Simulation summary

Compound; Case; Theory; Shortest Zn–F bond distance [Å]; Zn–F bond length (max) [Å]; Bond length R(Zn–OH₂) [Å]
ZnF₃(H₂O)₂⁻ (aq); trigonal bipyramid, spin singlet; B3LYP-D4/C-PCM with no outer waters; 1.927; 1.933; 2.268